{"compound": "Ge₅As₂Te₈", "space_group": "P-3m1", "method": "HSE06", "calculated least direct gap [eV]": 0.35}